Simulation summary

We ran PBEsol on interstitial oxygen at an asymmetric 22° grain boundary in hexagonal close-packed ruthenium, boundary planes (10 9̄ 1̄ 7)/(5 1̄1 6 7) (MLIP stability rank 114/136 (rank 1 most stable), solute coverage 0.84 atoms/nm²) (remark: not checked against measurements) and found that its binding energy relative to the solute's most stable bulk Ru site, negative when bound is -0.42 eV.